Calculated properties

SOGGA gives Mn2Fe2HfZrSi4 (C222) (+5.4% shear strain between [010] and [001]) a net magnetization of 0.76 μ_B/atom.